Computed values

When dilute-limit W incorporation in ScNiSn [P-62m, #189] is calculated with r2SCAN meta-GGA (remark: it replaces Sc; with a chemical potential of -1.41 eV for the replaced atom), the solution energy relative to the elemental solute is 1.61 eV.
We ran r2SCAN meta-GGA on a dilute B solute on Ge's site in Fe2CoGe [F-43m] (remark: with a chemical potential of -0.03 eV for the replaced atom) and found that its solution energy relative to the elemental solute is 1.27 eV.
When dilute-limit Cu incorporation in Zr5Pb3S [P63/mcm, #193] is calculated with r2SCAN meta-GGA (remark: it replaces S; with a chemical potential of -3.92 eV for the replaced atom), the solution energy relative to the elemental solute is -0.92 eV.
We ran r2SCAN meta-GGA on a dilute B solute on Si's site in NiSi2 [Fm-3m] (remark: with a chemical potential of -0.1 eV for the replaced atom) and found that its solution energy relative to the elemental solute is 1.31 eV.
We ran r2SCAN meta-GGA on a dilute Sc solute in hexagonal Mn3Sn [P63/mmc] (remark: it replaces Mn; with a chemical potential of 0.0 eV for the replaced atom) and found that its solution energy relative to the elemental solute is -0.66 eV.
We ran r2SCAN meta-GGA on dilute-limit Si incorporation in L12 Fe3Ga (remark: it replaces Ga; with a chemical potential of -0.46 eV for the replaced atom) and found that its solution energy relative to the elemental solute is -0.84 eV.
We ran r2SCAN meta-GGA on dilute-limit Ba incorporation in L12 MnNi3 [Pm-3m, #221] (remark: it replaces Mn; with a chemical potential of -0.81 eV for the replaced atom) and found that its solution energy relative to the elemental solute is 4.17 eV.
When dilute-limit Al incorporation in B2 TaW is calculated with r2SCAN meta-GGA (remark: it replaces W; with a chemical potential of -0.18 eV for the replaced atom), the solution energy relative to the elemental solute is -0.50 eV.
We ran r2SCAN meta-GGA on dilute-limit S incorporation in NbVP [Pnma, #62] (remark: it replaces P; with a chemical potential of -2.75 eV for the replaced atom) and found that its solution energy relative to the elemental solute is -1.88 eV.
We ran r2SCAN meta-GGA on dilute-limit Ta incorporation in ThPtGa [P-62m, #189] (remark: it replaces Th; with a chemical potential of -1.4 eV for the replaced atom) and found that its solution energy relative to the elemental solute is 1.22 eV.
We ran r2SCAN meta-GGA on dilute-limit Sn incorporation in Sc2RuAl3 [P63/mmc, #194] (remark: it replaces Al; with a chemical potential of -0.85 eV for the replaced atom) and found that its solution energy relative to the elemental solute is -0.41 eV.
We ran r2SCAN meta-GGA on dilute-limit As incorporation in orthorhombic SrRuO3 (remark: it replaces Ru; with a chemical potential of -1.27 eV for the replaced atom) and found that its solution energy relative to the elemental solute is -1.07 eV.
We ran r2SCAN meta-GGA on dilute-limit As incorporation in NiGe2 [Cmce, #64] (remark: it replaces Ge; with a chemical potential of 0.0 eV for the replaced atom) and found that its solution energy relative to the elemental solute is 0.16 eV.
We ran r2SCAN meta-GGA on dilute-limit Co incorporation in ScRh3Si7 [R-3c, #167] (remark: it replaces Rh; with a chemical potential of -1.72 eV for the replaced atom) and found that its solution energy relative to the elemental solute is -0.81 eV.
When dilute B_Si in Ti2GeSi3 [C2221, #20] is calculated with r2SCAN meta-GGA (remark: with a chemical potential of -0.05 eV for the replaced atom), the solution energy relative to the elemental solute is 1.67 eV.
When dilute-limit Au incorporation in Co2Al9 [P21/c, #14] is calculated with r2SCAN meta-GGA (remark: it replaces Co; with a chemical potential of -1.56 eV for the replaced atom), the solution energy relative to the elemental solute is -0.72 eV.